First-principles data

Al1 Cu1 [Cmcm] was studied in r2SCAN, where its interband contribution to ε2 at 0.5 eV equals 51, its interband contribution to ε2 at 0.75 eV equals 31, its interband contribution to ε2 at 1 eV equals 27, its interband contribution to ε2 at 1.25 eV equals 22, its interband contribution to ε2 at 1.5 eV equals 16 and its interband contribution to ε2 at 2 eV equals 16.
Within r2SCAN, HfMnPt2 [P4/mmm] is found to have an interband contribution to ε2 at 3 eV of 16 and an interband contribution to ε2 at 5 eV of 11.
Within r2SCAN, Ga15 In2 Mg2 [R3̄m] is found to have an interband contribution to ε2 at 0.5 eV of 221, an interband contribution to ε2 at 0.75 eV of 123, an interband contribution to ε2 at 1 eV of 90, an interband contribution to ε2 at 1.25 eV of 75, an interband contribution to ε2 at 1.5 eV of 55 and an interband contribution to ε2 at 2 eV of 30.
Within r2SCAN, Ta5Mo4Zn [P4/mmm] is found to have an interband contribution to ε2 at 0.5 eV of 100, an interband contribution to ε2 at 0.75 eV of 61, an interband contribution to ε2 at 1 eV of 41, an interband contribution to ε2 at 1.25 eV of 34, an interband contribution to ε2 at 1.5 eV of 28 and an interband contribution to ε2 at 2 eV of 25.
Hf2ZrMn [P4/mmm] was studied in r2SCAN, where its interband contribution to ε2 at 0.5 eV equals 80, its interband contribution to ε2 at 0.75 eV equals 61, its interband contribution to ε2 at 1 eV equals 55, its interband contribution to ε2 at 1.25 eV equals 36, its interband contribution to ε2 at 1.5 eV equals 25 and its interband contribution to ε2 at 2 eV equals 15.
Pd1 Sr1 Zn1 [P6₃/mmc] was studied in r2SCAN, where its interband contribution to ε2 at 3 eV equals 6.9 and its interband contribution to ε2 at 5 eV equals 2.4.
Within r2SCAN, HfTiSbP [P63mc] is found to have an interband contribution to ε2 at 3 eV of 19 and an interband contribution to ε2 at 5 eV of 9.1.
Within r2SCAN, Pt1 Y1 [Cmcm] is found to have an interband contribution to ε2 at 0.5 eV of 26, an interband contribution to ε2 at 0.75 eV of 32, an interband contribution to ε2 at 1 eV of 20, an interband contribution to ε2 at 1.25 eV of 19, an interband contribution to ε2 at 1.5 eV of 14 and an interband contribution to ε2 at 2 eV of 11.